formula	case	functional	remark	result
amorphous Al2O3/amorphous SiO2 heterostructure	Al atom (bonded to 1 H at 1.69 Å and 4 O at 1.82 to 1.92 Å; bonded to the added H; 0.3 Å into the amorphous Al2O3 from the interface) at an O vacancy with added 2 H (charge +2; 1.8 Å into the amorphous Al2O3 from the interface) in a stack	PBEsol ΔSCF on HSE06 geometries	atoms' shifts narrowly missed their lab check; one small model of the interface; includes a wider rearrangement of the stack; the frozen core made Al's shifts 12% off in test molecules	core-level Al 2p binding-energy shift (relative to the mean line inside the amorphous Al2O3 without the defect) 1.50 eV; initial-state part of the Al 2p shift (relative to the mean line inside the amorphous Al2O3 without the defect) 1.64 eV; final-state (screening) part of the Al 2p shift (relative to the mean line inside the amorphous Al2O3 without the defect) -0.14 eV
hexagonal GaN	substitutional Ge impurity at the Ga site neighboring a substitutional Al impurity at the Ga site, charge +1, atom: Al with 4 N at 1.88 to 1.94 Å, part of the defect	HSE06 ΔSCF on r2SCAN geometries	such values missed their lab check, which had only other elements	core-level Al 2p binding-energy shift (relative to Al on Ga's site at charge 0) 0.51 eV